Computed values

scalar-relativistic LDA gives the boron–magnesium neutral-atom pair in isolation (lowest electronic state found, relative to the separated-atom limit) (remark: not checked against measurements) an interaction energy (0.7 Å apart) of 68.37 eV, an interaction energy (0.8 Å apart) of 44.53 eV, an interaction energy (0.9 Å apart) of 30.64 eV, an interaction energy (1 Å apart) of 21.89 eV, an interaction energy (1.1 Å apart) of 15.82 eV and an interaction energy (1.2 Å apart) of 11.26 eV.

r2SCAN gives near-interface Sn_In plus H in an a-HfO2/a-In3GaZn2O8 stack (z = 1.5 Å into amorphous In3GaZn2O8, with z = 0 at interface 1) (remark: one site in one model; not checked against measurements) a binding energy (positive if bound) relative to interstitial H 6.3 Å into the amorphous In3GaZn2O8 (Fermi level at the VBM of amorphous In3GaZn2O8) of 0.07 eV, a binding energy (positive if bound) relative to interstitial H 6.3 Å into the amorphous In3GaZn2O8 (Fermi level at mid-gap of amorphous In3GaZn2O8) of 0.07 eV and a binding energy (positive if bound) relative to interstitial H 6.3 Å into the amorphous In3GaZn2O8 (Fermi level at the CBM of amorphous In3GaZn2O8) of 0.07 eV.

r2SCAN predicts that an O atom (neighbours Ga at 1.87 Å (which has 3 O), Zn at 1.89 Å (3 O), Zn at 1.91 Å (4 O); 2.96 Å from the defect) at an O vacancy (charge +1; the missing O was bonded to 1 Ga and 3 Zn; nearest metals Zn at 1.8 Å, Ga at 1.8 Å, Zn at 2.4 Å, Zn at 2.7 Å and Zn at 3.3 Å) in amorphous In-Ga-Zn oxide (In:Ga:Zn = 1:3:6) (remark: not checked against measurements; a learned potential made the glass; this form is never the stable one in HSE06) has an isotropic ¹⁷O hyperfine coupling of -50.9 MHz, a principal ¹⁷O hyperfine value (smallest in size) of -41.8 MHz, a principal ¹⁷O hyperfine value (middle in size) of -42.0 MHz and a principal ¹⁷O hyperfine value (largest in size) of -68.7 MHz.

scalar-relativistic MP2 gives an isolated pair of neutral Sn and Ta atoms (lowest electronic state found, classical scattering by the repulsive part of the potential, by centre-of-mass energy) (remark: not checked against measurements; less sure, as one determinant describes the pair poorly) a momentum-transfer cross section (at 100 eV) of 5.52 Å².

transition-state theory on HSE06-D3(BJ)//r2SCAN+rVV10 predicts that tricarbonyl(trimethylenemethane)ruthenium adsorbed on a full inhibitor layer of CF3COOH (bound by CF3COOH + OH* → C2O2F3* + H2O; 3.4 per nm²), less one molecule per cell, on amorphous SiO2 with 4.1 OH per nm² (1.45 nm² cell) (remark: not checked against measurements; one patch of a glass that a learned potential made; the slab has a lower form; with estimated vibrations) has a Arrhenius activation energy of molecular desorption (250 °C) of 0.48 eV, a log10 of the rate constant of molecular desorption in s⁻¹ (150 °C) of 11.8 and a log10 of the rate constant of molecular desorption in s⁻¹ (250 °C) of 12.9.

LAK on r2SCAN geometries gives an O atom (neighbours Ga at 1.85 Å (which has 4 O), Zn at 2.00 Å (4 O), Zn at 2.08 Å (5 O), Zn at 2.28 Å (5 O); H at 2.00 Å; 2.0 Å from the defect) at interstitial H (charge 0; as H on metal; nearest metals Zn at 1.8 Å, Ga at 2.3 Å, Zn at 2.4 Å, Ga at 2.5 Å and Ga at 3.3 Å) in amorphous phase of InGaZnO4 (270 K/ps quench) (remark: a learned potential made the glass; the structure isn't a minimum in HSE06; this form is never the stable one in HSE06) an isotropic ¹⁷O hyperfine coupling of -76.0 MHz, a principal ¹⁷O hyperfine value (smallest in size) of -53.0 MHz, a principal ¹⁷O hyperfine value (middle in size) of -53.0 MHz and a principal ¹⁷O hyperfine value (largest in size) of -122 MHz.

HSE06 gives a nitrogen-on-aluminum antisite in aluminium nitride (AlN) (charge +1, spin 1/2, about Cs symmetry, nucleus: N with 3 N at 1.44 to 1.45 Å, part of the defect and with the most spin) a principal ¹⁴N hyperfine value (smallest in size) of 64.1 MHz, a principal ¹⁴N hyperfine value (middle in size) of 64.2 MHz, a principal ¹⁴N hyperfine value (largest in size) of 168 MHz and a core-polarization part of the isotropic ¹⁴N hyperfine coupling of -34.7 MHz.

DLPNO-CCSD(T)/CBS//B3LYP-D4 plus ωB97M-V/SMD solvation predicts that the aqueous cleavage of the Si-O bond of Si(OH)3-OPO(OH)2 (a cluster model of phosphosilicate glass) by water (3 further explicit waters, in pure water, associative path) (remark: this method missed its lab check) has a Gibbs energy of the reactant complex relative to the separated reactants (25 °C) of -14.3 kJ/mol, a Gibbs energy of the first intermediate relative to the separated reactants (adduct, 25 °C) of 21.6 kJ/mol, a Gibbs energy of the second transition state relative to the separated reactants (H transfer, 25 °C) of 34.4 kJ/mol, a Gibbs energy of the second intermediate relative to the separated reactants (adduct, 25 °C) of 26.5 kJ/mol, a Gibbs energy of the third transition state relative to the separated reactants (Si-O breaks, 25 °C) of 26.6 kJ/mol and a Gibbs energy of the product complex relative to the separated reactants (25 °C) of -11.1 kJ/mol.

r2SCAN with HSE06 band edges gives molybdenum at an interstitial site in monoclinic hafnium(IV) oxide [P21/c, no. 14] (dopant-favourable growth limit, μ_Mo − μ_Mo(elemental) = 0 eV) (remark: a lower state may be missing; an unsure finite-size correction; not checked against measurements) a formation energy with Fermi level at valence band top (charge +6) of -7.93 eV, a formation energy with Fermi level at valence band top (charge +5) of -7.50 eV, a formation energy with Fermi level at valence band top (charge +4) of -6.13 eV and a formation energy with Fermi level at valence band top (charge +3) of -4.18 eV.

PBEsol at r2SCAN's lattice gives N on O's site in HfZrO4 [Pc] (polar orthorhombic phase, Hf and Zr in alternate (001) planes, charge -1, at a 4-fold site of O, C1 symmetry, atom: the defect's N, with 2 Hf, 2 Zr and 3 O as neighbours) a single-atom (Einstein) wavenumber (stiffest axis, with all other atoms held) of 661 cm-1.

PBEsol gives tetragonal (P42/nmc) ZrO2 with Ca on 3.12% of the cation sites and compensating vacancies on 1.56% of the O sites (clamped to the polar phase's (001) plane at -3% biaxial strain, in its own lowest orientation, one quasi-random Zr31CaO63 cell) (remark: the same calculation in r2SCAN+rVV10 missed its lab check) an energy relative to the polar Pca21 film of -19.2 meV per formula unit.

detailed balance with unit sticking on rev-vdW-DF2 gives Al(CH3)F2* on Mo(110) (remark: this method missed its lab check on binding energies; some starts fell apart, so it may be short-lived) a log10 of the desorption rate constant in s⁻¹ (200 °C) of -1.5, a log10 of the desorption rate constant in s⁻¹ (300 °C) of 1.7 and a log10 of the desorption rate constant in s⁻¹ (400 °C) of 3.9.

ωB97X-D3(BJ) predicts that gaseous HfF4(NHMe2)⁻ (doublet, anion of: (dimethylamine)tetrafluorohafnium) (remark: the ion is at best metastable) has a zero-point energy of 2.789 eV.

r2SCAN-D4//ωB97X-D3(BJ) gives the gas-phase dissociative electron attachment e⁻ + Zn(NMe2)2 → Zn(NMe2) + NMe2⁻ (remark: not checked against measurements) a thermochemical threshold energy at 0 K of 2.33 eV.

scalar-relativistic r2SCAN predicts that the krypton–rhenium neutral-atom pair in isolation (screened-to-unscreened ratio of the internuclear potential, for the lowest state found) (remark: not checked against measurements; lacks spin-orbit coupling, which matters here) has a screening function (3 Å apart) of 1.82e-05, a screening function (3.25 Å apart) of 9.97e-06, a screening function (3.5 Å apart) of 5.09e-06 and a screening function (3.75 Å apart) of 2.21e-06.

r2SCAN predicts that the vacancy-carbon pair (Va_N–C_N) in c-boron nitride (most stable geometry for each charge state) (remark: not checked against measurements) has a relaxation volume (charge +1, Fermi level at the valence band top) of 3.6 Å³, a relaxation volume (charge +1, Fermi level at the conduction band bottom) of 4.2 Å³, a slope of the formation energy with tensile biaxial strain in the (001) plane (charge +1, Fermi level at the valence band top, minimum over orientations) of -157 meV/%, a slope of the formation energy with tensile biaxial strain in the (001) plane (charge +1, Fermi level at the valence band top, maximum over orientations) of -103 meV/%, a slope of the formation energy with tensile strain under uniaxial stress along [110] (charge +1, Fermi level at the valence band top, minimum over orientations) of -81 meV/% and a slope of the formation energy with tensile strain under uniaxial stress along [110] (charge +1, Fermi level at the valence band top, maximum over orientations) of -38 meV/%.

LAK on r2SCAN geometries predicts that an H atom (neighbours Zn at 1.80 Å (which has 4 O), In at 2.04 Å (5 O); nearest O at 2.31 and 2.46 Å) at interstitial H (charge 0; as H on metal; nearest metals Zn at 1.8 Å, In at 2.0 Å, Zn at 3.1 Å, In at 3.1 Å and Zn at 3.1 Å) in In-Ga-Zn oxide (amorphous, 4:2:3 metal atomic ratio) (remark: a learned potential made the glass; the structure isn't a minimum in HSE06; this form is never the stable one in HSE06) has a net s spin on the atom (in its PAW sphere) of 0.149 electrons.

PBEsol gives the asymmetric 48° grain boundary (0 -1 0)/(3 -2 0) in δ-Ni2Si (remark: not checked against measurements; may depend on the cell's size) a grain boundary energy of 0.94 J/m².

HSE06 gives Cl on O's site in a stack of monoclinic HfO2(001) between Ti3AlC(001) electrodes (2.2 Å from the electrode's outer plane at interface 1, at a site bonded to 2 Hf + 1 Ti, 7.5×10¹³ per cm²) (remark: one site in one model; the defect moves or rebonds away from this site; run without spin; not checked against measurements) a formation energy at the electrode's Fermi level (against Cl2 molecules and O2 molecules) of 4.22 eV.

a collision-limit estimate on PBE0-D3(BJ) gives the gas-phase reaction SnCl3(hfac) → SnCl3 + hfac (hfac: hexafluoroacetylacetonato) (remark: not checked against measurements) a log10 of an upper bound on the high-pressure rate constant in s⁻¹ (200 °C) of -10.5, a log10 of an upper bound on the high-pressure rate constant in s⁻¹ (300 °C) of -5.0 and a log10 of an upper bound on the high-pressure rate constant in s⁻¹ (400 °C) of -1.2.

HSE06 predicts that a substitutional chromium impurity at the aluminum site in aluminium arsenide (AlAs) (remark: this method missed its lab check on levels) has a zero phonon line (hole capture at charge -1) of 1.06 eV, a relaxation energy (hole capture at charge -1) of 0.19 eV, a mean phonon energy (hole capture at charge -1) of 36 meV, a lower bound on the Huang Rhys factor (hole capture at charge -1) of 5.3, a classical barrier to nonradiative capture (hole capture at charge -1) of 0.97 eV and an emission peak if radiative (hole capture at charge -1) of 0.86 eV.

ωB97M-V/C-PCM//B3LYP-D4 predicts that the aqueous cleavage of the Sn-O bond of Sn(OH)3-OSn(OH)3 (a cluster model of SnO2) by NH3 (3 further explicit waters, etchant at 1 mol/L, a path on which the metal first binds the new group) (remark: this method missed its lab check; includes the metal's uptake of water; the metal may hold too few waters; forms with a further bridge, which can be much lower, were left out) has a Gibbs energy of the reactant complex relative to the separated reactants (25 °C) of -105.4 kJ/mol, a Gibbs energy of the first transition state relative to the separated reactants (Sn-N forms, 25 °C) of -68.1 kJ/mol, a Gibbs energy of the intermediate relative to the separated reactants (with the bond whole and a new group other than water on the metal, 25 °C) of -136.9 kJ/mol, a Gibbs energy of the second transition state relative to the separated reactants (Sn-O breaks, 25 °C) of -80.4 kJ/mol and a Gibbs energy of the product complex relative to the separated reactants (25 °C) of -77.3 kJ/mol.

rev-vdW-DF2 predicts that N_ad on the Si-terminated surface of (210)-oriented HfSi (cell edges b < c < a) (remark: this method missed its lab check) has a formation energy (against NH3(g) and H2(g)) of -0.50 eV.

RPBE//rev-vdW-DF2 predicts that H2O* + Br* → HBr* + OH* on Si-terminated tetragonal MoSi2(112) (remark: a lower minimum lies just before the saddle; the top lies below the separated reactants or products) has an activation barrier from the separately adsorbed reactants of 0.36 eV.

HSE06 ΔSCF on r2SCAN geometries predicts that a silicon-on-nitrogen antisite in β-trisilicon tetranitride (charge -1, on the N site with 3 Si at 1.73 to 1.74 Å, atom: Si with 3 Si at 2.12 to 2.17 Å, part of the defect) (remark: such values missed their lab check; the frozen core may make Si's shifts 10 to 20% too large) has a core-level Si 2p binding-energy shift (relative to the perfect crystal) of -5.27 eV.

optB88-vdW//rev-vdW-DF2 gives surface decomposition of HCN* to CN* + H* on the Al termination of RuAl(100) (remark: not checked against measurements) a reaction energy (each species adsorbed separately) of -0.02 eV.

r2SCAN+rVV10//rev-vdW-DF2 predicts that the reaction HiPr-amd* → iPr-amd* + H* on Cu(111) (HiPr-amd: N,N'-diisopropylacetamidine, iPr-amd: N,N'-diisopropylacetamidinate) (remark: the same calculation in rev-vdW-DF2 missed its lab check) has an activation barrier from the adsorbed reactant of 0.85 eV and an energy of the transition state relative to the gas-phase reactant of -0.51 eV.

PBEsol ΔSCF on r2SCAN+rVV10 geometries predicts that a surface Ni atom (bonded to H and 4 Si, and to B of the adsorbate; 0.3 Å above the adsorbate-free surface's top heavy atom; one of 2 alike) beside intact adsorbed B2H6 on clean (010) face of orthorhombic NiSi (Pnma, shortest axis b) (adsorbate coverage of 0.89 per nm²) (remark: its lab check passed, but had no case like this; the thin slab distorts; the surface is metastable, as it has a lower form; its calibration, in a metal, may not carry over; at best metastable, as a reacted form is lower; a bond of the surface opens) has a core-level Ni 2p3/2 binding energy (from the Fermi level, calibrated to one measured line) of 852.97 eV.

harmonic transition-state theory on rev-vdW-DF2 predicts that Ti(HBr)(NH2)Br3(ads) → Ti(NH2)Br3(ads) + HBr(ads) on mixed-terminated (N/Ti) TiN(100) (remark: this method missed its lab check on barriers; a bond is so stretched that an adsorbate may be little more than its pieces; freeing the products takes more than this barrier; only an estimate, as no saddle converged; a reactant or product has no intact minimum) has a log10 of the forward rate constant in s⁻¹ (200 °C) of 11.6, a log10 of the forward rate constant in s⁻¹ (300 °C) of 11.7 and a log10 of the forward rate constant in s⁻¹ (400 °C) of 11.7.

r2SCAN gives an O atom (bonded to 4 Zn; 3.58 Å from the defect) at an O vacancy (charge 0; the missing O was bonded to 2 Ga and 1 Zn; nearest metals Ga at 1.6 Å, Ga at 1.6 Å, Zn at 2.9 Å, Zn at 3.4 Å and Zn at 3.4 Å) in non-crystalline Ga-Zn oxide of metal composition Ga:Zn = 1:2 (remark: such values missed their lab check; a learned potential made the glass; includes a lasting rearrangement of the glass) a quadrupole coupling C_Q of ¹⁷O of -1.83 MHz and a field-gradient asymmetry η of 0.52.

r2SCAN ΔSCF on HSE06 geometries predicts that a Si atom (bonded to 2 O at 1.61 to 1.65 Å and 2 N at 1.71 to 1.73 Å; 0.8 Å into the amorphous SiO2 from the interface) in a stack of SiO2-on-Si3N4 structure (remark: atoms' shifts narrowly missed their lab check; one small model of the interface; the frozen core made Si's shifts 12% too large in test molecules; includes this model's interface dipole) has a core-level Si 2p binding-energy shift (relative to the mean line inside the amorphous Si3N4) of 0.97 eV.

HISS predicts that the vacancy-manganese pair (Va_Ga–Mn_Ga) in gallium mononitride (GaN) (spin state with total moment 3 μB for defect charge -2 and 4 μB for defect charge -3) (remark: a lower electronic state was found; such values missed their lab check) has a vertical emission energy if radiative (electron capture at charge -2) of 1.01 eV, a vertical photoionization energy (electron release from charge -3) of 2.35 eV, a vertical emission energy if radiative (hole capture at charge -3) of 1.70 eV and a vertical photoionization energy (hole release from charge -2) of 3.05 eV.